DFT results

r2SCAN meta-GGA predicts that monoclinic Ba2BiSbO6 (species: O2) has a decomposition energy per O2 released of 4.97 eV per molecule and a relative mass loss Δm/m_0 for the first O2 release step of 3.4 %.